Simulation summary

With r²SCAN, we obtain for In₆PAs₃Sb₂ (No. 115) an E_form of -0.31 eV per atom.

With r²SCAN, we obtain for RbKNa₂MgZn₃P₄ (No. 8) an E_form of -0.57 eV per atom.